Computed values

Crystal & Space group & System & Theory & Remark & Result & experiment \\
\hline
MoCaO3 & I4/mcm & - & HSE06 & - & density of states within about 0.4 eV of the Fermi energy 0.326 states/eV per atom & - \\
Ir4SiGe & Pmn21 & - & PBEsol & - & density of states within about 0.4 eV of the Fermi energy 0.514 states/eV per atom; Hill-averaged shear modulus G_H 108.8 GPa; Young's modulus E in the Hill approximation 290.5 GPa; ν_VRH 0.335; longitudinal wave speed c_L in a polycrystal 5.003 km s⁻¹; polycrystalline transverse sound velocity 2.491 km s⁻¹ & - \\
AlIrO4 & Cmmm & - & PBEsol & - & density of states within about 0.4 eV of the Fermi energy 0.452 states/eV per atom; relative energy vs. I41md ordering 50.97 meV/atom & - \\
Ni2CrZn5O8 & P4/mmm & - & HSE06 & - & density of states within about 0.4 eV of the Fermi energy 0.068 states/eV per atom; spin polarisation near the Fermi level -34.92 %; highest spin magnetic moment among all atomic sites 3.199 μ_B & - \\
Al3Rh4Mg & I41/amd & - & PBEsol & - & density of states within about 0.4 eV of the Fermi energy 0.193 states/eV per atom; relative energy vs. P4/mmm ordering -0.717 meV/atom & - \\
Ni3Se4 & Fd-3m & +1.5% biaxial strain in the (001) plane, other dimensions held & PBEsol & - & density of states within about 0.4 eV of the Fermi energy 0.647 states/eV per atom; energy difference ΔE with respect to the unstrained lattice 5.773 meV/atom; average in-plane stress (tensile positive) 3.473 GPa & - \\
Ag5Al2 & C2/c & - & r2SCAN & - & density of states within about 0.4 eV of the Fermi energy 0.259 states/eV per atom & - \\
NiSbO2 & C2221 & ↑↓↑↓ spin stacking of (001) planes & r2SCAN & - & density of states within about 0.4 eV of the Fermi energy 0.153 states/eV per atom; highest spin magnetic moment among all atomic sites 1.032 μ_B; E − E(FM start) 11.95 meV per Ni atom & - \\
rock-salt BiLa & - & - & HISS & - & density of states within about 0.4 eV of the Fermi energy 0.091 states/eV per atom & - \\
NbMoS4 & P-3m1 & - & r2SCAN+rVV10 & - & density of states within about 0.4 eV of the Fermi energy 0.356 states/eV per atom & - \\
TiLa3Sb5 & P63/mcm & - & HSEsol & doubtful & density of states within about 0.4 eV of the Fermi energy 0.261 states/eV per atom & - \\
C10Br22 & P-1 & (100) biaxial strain, ε = -0.8% & HSE06+D3(BJ) & - & density of states within about 0.4 eV of the Fermi energy 0.156 states/eV per atom; energy difference ΔE with respect to the unstrained lattice 0.240 meV/atom; average in-plane stress (tensile positive) -0.163 GPa & - \\
Al3Cu10Ni & P3m1 & at p = 8 GPa & PBEsol & doubtful & density of states within about 0.4 eV of the Fermi energy 0.392 states/eV per atom & - \\
FeBaO2H & P4/mmm & collinear up-up-down state & PBEsol & - & density of states within about 0.4 eV of the Fermi energy 0.376 states/eV per atom; spin polarisation near the Fermi level -8.77 %; highest spin magnetic moment among all atomic sites 2.665 μ_B & - \\
La8P4Se2S & C2/m & -2.4% [010] uniaxial strain & rev-vdW-DF2 & - & density of states within about 0.4 eV of the Fermi energy 0.522 states/eV per atom & - \\
MnB2 & P6/mmm & - & LDA & - & density of states within about 0.4 eV of the Fermi energy 0.324 states/eV per atom; highest spin magnetic moment among all atomic sites 1.922 μ_B; magnetocrystalline anisotropy energy (positive for an easy axis) -0.033 meV/atom; K_u -0.738 MJ/m³; orbital moment m_orb of the most strongly magnetic element 0.007 μ_B & ordered moment = 2.6 μB (for Mn, 77 K) \\